{"compound": "rhombohedral Ba2Mn3As3F", "space_group": "R-3m", "method": "r²SCAN+rVV10", "largest site-resolved magnetic moment [Bohr magnetons]": 4.08, "saturation magnetic polarisation J_s [T]": 0.00, "energy advantage of parallel spin alignment over the best alternative arrangement [meV per magnetic atom]": -277}
{"compound": "K11Sb4", "space_group": "Pm-3m", "method": "DFT (r2SCAN)", "density [g/cm^3]": 2.53, "energy relative to competing phases [meV per atom]": 41, "cohesive energy per atom [eV/atom]": 1.82, "density of states at the Fermi energy [per eV per atom]": 0.98}
{"compound": "RbPbBr3", "space_group": "Cmcm", "method": "r²SCAN+rVV10", "magnetic moment [μ_B/atom]": 0.00}
{"compound": "SrGdPt8B2", "space_group": "P6/mmm", "method": "DFT (r2SCAN)", "bulk modulus K [GPa]": 190}